First-principles data

Within r2SCAN, Y₄AsP₂Se (P2/m) (-0.75% (001) biaxial strain) is found to have a lattice constant a of 6.961 Å, a lattice constant b of 4.018 Å, a lattice constant c of 7.066 Å, a density of 5.082 g/cm³, a mean distance to the nearest neighbour of 2.825 Å and a shortest distance from Se to its first shell of neighbours of 2.916 Å.